DFT results

We ran RPBE on S substituting for Cu at the coincidence interface of Al-terminated θ-CuAl2(001) with Ti(0001) (Γ = 1/1.08 atoms/nm², 3:15 interface supercell, twisted by 15°, Ti lattice strained 0.1% and -3.6%) (remark: not checked against measurements; an idealized interface, with no sites tried inside the Ti; the partner has distorted; the interface was relaxed in a higher electronic state; the solute relaxes over 1 Å off that site) and found that its segregation energy from its most stable form, off the lattice sites beside an empty Cu site, in bulk CuAl2 (negative if bound) (most stable site) is -2.07 eV.